C₈H₅FeNO₂S [P2₁/m] by r²SCAN+rVV10 → Pugh's ratio B/G 2.04, speed of longitudinal sound waves 3.31 km s⁻¹, sound velocity vT (shear mode) 1.80 km s⁻¹, average sound speed v_avg 2.01 km s⁻¹, Debye temperature TD 263 K, amorphous limit of the lattice thermal conductivity 0.74 W/m-K